Calculated properties

Q: What does transition-state theory on optB88-vdW//r2SCAN+rVV10 (no better than guessing on published processes) give for the initial uptake of Mo(C6H6)2 with no inhibitor on bare C54-TiSi2(001) versus amorphous SiO2 with 4.1 OH per nm² (precursor at 10 Pa) (remark: r2SCAN+rVV10 missed its lab check on sticking probabilities; first steps on ideal surfaces, not a film's selectivity; one patch of a glass that a learned potential made; the limits are for a further step that takes 1 s or no time; the slab has a lower form; this approach missed its lab check on selectivity; uptake on SiO2 may be too low; uptake on TiSi2(001) may be too low)?
A: The lower bound on log10 of the TiSi$_{2}$(001):SiO$_{2}$ uptake-rate ratio at 150 °C is -9.5, the lower bound on log10 of the TiSi$_{2}$(001):SiO$_{2}$ uptake-rate ratio at 250 °C is -7.9, the lower bound on log10 of the TiSi$_{2}$(001):SiO$_{2}$ uptake-rate ratio at 350 °C is -6.5, the log10 of the TiSi$_{2}$(001)/SiO$_{2}$ uptake rate ratio, upper limit, at 150 °C is -6.1, the log10 of the TiSi$_{2}$(001)/SiO$_{2}$ uptake rate ratio, upper limit, at 250 °C is -2.2 and the log10 of the TiSi$_{2}$(001)/SiO$_{2}$ uptake rate ratio, upper limit, at 350 °C is 0.6.